First-principles data

gas-phase silylation Mo(CH2CHCH2)Cp(CO)2 + SiHCl3 → Mo(SiCl3)Cp(CO)2 + CH3CHCH2 / ωB97X-D3(BJ) (remark: an atom bridges the metal and another atom in the product) / Mo-Si distance (new bond in the first product): 2.36 Å / Mo-Si Mayer bond order (new bond in the first product): 0.98 / Hirshfeld charge on the Mo in the first product: 0.26 e